Relaxed structures from a DFT study of the gas-phase protolysis TiCl4 + CH3CH2OH → Ti(CH3CH2O)Cl3 + HCl

They can include metastable forms and fragments. Learned potentials proposed many of the starting structures.

A free molecule (2 C, 3 Cl, 5 H, 1 O and 1 Ti atoms, singlet), relaxed in ωB97X-D3(BJ):
12
pbc="F F F"
Ti -1.082 -1.461 0.923
C 1.17 0.776 -1.028
H 1.914 0.142 -0.522
H 1.687 1.65 -1.453
H 0.725 0.198 -1.852
C 0.102 1.236 -0.055
H 0.534 1.808 0.783
H -0.655 1.865 -0.549
O -0.579 0.123 0.506
Cl 0.066 -2.862 -0.299
Cl -3.218 -1.669 0.504
Cl -0.664 -1.807 3.042

The reactants' complex (2 C, 4 Cl, 6 H, 1 O and 1 Ti atoms, singlet), relaxed in ωB97X-D3(BJ):
14
pbc="F F F"
Ti 2.12 0.831 -0.142
Cl 1.846 0.496 2.008
Cl 4.066 1.808 -0.046
Cl 0.963 2.507 -0.946
Cl 2.724 -0.763 -1.559
C -1.997 -1.094 0.31
H -2.977 -0.756 0.68
H -1.587 -1.825 1.022
H -2.161 -1.598 -0.657
C -1.068 0.094 0.163
H -1.461 0.848 -0.538
H -0.884 0.586 1.127
O 0.237 -0.326 -0.293
H 0.177 -0.808 -1.129
